Formula  Space group  Case  Functional  Result  expt.
tetragonal YMnTe3  P4/nmm, tetragonal  -  r2SCAN+rVV10  theoretical density 6.06 g cm⁻³; formation energy with respect to competing phases 36 meV atom⁻¹; cohesive energy of the solid 4.11 eV/atom; density of states at the Fermi level 0.11 per eV per atom  -
cubic Sc6Ni8Pt8Si7  Fm-3m, cubic  -  DFT-r2SCAN  theoretical density 10.15 g cm⁻³; cohesive energy of the solid 5.71 eV/atom; density of states at the Fermi level 0.568 per eV per atom  -
orthorhombic Na2Mn2GeO5  Pnma, orthorhombic  -  DFT-r2SCAN  theoretical density 3.93 g cm⁻³; formation energy with respect to competing phases 91 meV atom⁻¹; cohesive energy of the solid 4.53 eV/atom  -
monoclinic V2AlAs3  C2, monoclinic  -  r2SCAN+rVV10  theoretical density 5.30 g cm⁻³; formation energy with respect to competing phases 59 meV atom⁻¹; cohesive energy of the solid 4.39 eV/atom; density of states at the Fermi level 0.16 per eV per atom  -
RuSb2  I4/mcm  no spin  r2SCAN+rVV10  theoretical density 9.57 g cm⁻³; cohesive energy of the solid 4.10 eV/atom; density of states at the Fermi level 0.447 per eV per atom  RuSb2 (loellingite, Pnnm): density 9.063 g/cm³ (298 K)
monoclinic Ca3WInAs5  Cm, monoclinic  -  DFT-r2SCAN  theoretical density 5.27 g cm⁻³; formation energy with respect to competing phases 120 meV atom⁻¹  -
orthorhombic Ba2CoCu2N2  Cmce, orthorhombic  -  DFT-PBEsol  theoretical density 6.03 g cm⁻³; formation energy with respect to competing phases 124 meV atom⁻¹; density of states at the Fermi level 0.48 per eV per atom  -
triclinic Mg3ScN3  P1, triclinic  -  DFT-r2SCAN  theoretical density 3.17 g cm⁻³; formation energy with respect to competing phases 80 meV atom⁻¹; cohesive energy of the solid 4.56 eV/atom  -
orthorhombic MgVSe2  Pmma, orthorhombic  -  r2SCAN+rVV10  theoretical density 5.02 g cm⁻³; formation energy with respect to competing phases 22 meV atom⁻¹; cohesive energy of the solid 4.28 eV/atom  -
monoclinic CsCu6F18  P2/m, monoclinic  -  r2SCAN+U  theoretical density 4.13 g cm⁻³; formation energy with respect to competing phases 23 meV atom⁻¹  -
trigonal CoHfSnO6  P-31c, trigonal  -  r2SCAN+U+rVV10  theoretical density 7.66 g cm⁻³; formation energy with respect to competing phases 147 meV atom⁻¹  -
monoclinic RbTlFeCrVO5(PO4)  C2/m, monoclinic  -  r2SCAN+U  theoretical density 4.66 g cm⁻³; formation energy with respect to competing phases 20 meV atom⁻¹  -